Computed values

bare RuAl(110), surface Al atom (bonded to 6 Ru and 4 Al, and to Al of the adsorbate; 0.1 Å below the adsorbate-free surface's top heavy atom) beside intact adsorbed AlCl3, coverage 1.00 per nm²
functional: r²SCAN+rVV10
remark: at best metastable, as a reacted form is lower
minimum Al–Ru bond length: 2.49 angstrom
longest Al–Ru bond length: 2.61 angstrom
d_min(Al–Al): 2.83 angstrom
Al-Al bond length (max): 2.99 angstrom
surface–adsorbate Al–Al bond distance: 2.67 angstrom